Calculated properties

[r2SCAN+rVV10] perovskite cell of 4 SrTiO3 units with 3 of its strontium atoms replaced by barium, lowest arrangement found, (001) film at -1% biaxial strain, space group Pm (remark: not checked against measurements; functionals give different space groups; for one orientation of the dopants): effective number of nearest neighbors around Sr = 11.8, Δr_max(Sr) from the ideal site = 0.12 Å, ⟨Ti–X⟩ bond length = 1.954 Å, shortest Ti–X bond (X = any bonded atom) = 1.836 Å, effective number of nearest neighbors around Ti = 5.5, Δr_max(Ti) from the ideal site = 0.18 Å
[r2SCAN+rVV10] tetragonal (P42/nmc) ZrO2 with Sr on 3.12% of the cation sites and compensating vacancies on 1.56% of the O sites, clamped to the polar phase's (111) plane at 0% biaxial strain, in its own lowest orientation, one quasi-random Zr31SrO63 cell: effective coordination number around Sr = 7.4, mean interatomic distance from Sr to its bonded neighbors = 2.476 Å, effective coordination number around Zr = 6.6, mean interatomic distance from Zr to its bonded neighbors = 2.151 Å, effective coordination number around O = 3.3, mean interatomic distance from O to its bonded neighbors = 2.154 Å
[r2SCAN+rVV10] monoclinic Hf0.5Zr0.5O2, space group P21/c, doped with strontium (3.12% of cation sites) and containing 1.56% compensating oxygen vacancies, in-plane lattice fixed to the polar phase's (001) plane at +2% biaxial strain, most stable orientation of this phase, one Zr16Hf15SrO63 special quasirandom structure: effective coordination number around Sr = 5.7, mean interatomic distance from Sr to its bonded neighbors = 2.391 Å, effective coordination number around Hf = 6.6, mean interatomic distance from Hf to its bonded neighbors = 2.121 Å, effective coordination number around Zr = 6.6, mean interatomic distance from Zr to its bonded neighbors = 2.137 Å
[r2SCAN+rVV10] vacancy-compensated Sr-doped HfO2 in the antipolar Pbca structure, 3.12% Sr on cation sites, 1.56% V_O on O sites, in-plane lattice fixed to the polar phase's (001) plane at +3% biaxial strain, most stable orientation of this phase, one Hf31SrO63 special quasirandom structure: effective coordination number around Sr = 6.3, mean interatomic distance from Sr to its bonded neighbors = 2.493 Å, effective coordination number around Hf = 6.6, mean interatomic distance from Hf to its bonded neighbors = 2.146 Å, effective coordination number around O = 3.3, mean interatomic distance from O to its bonded neighbors = 2.146 Å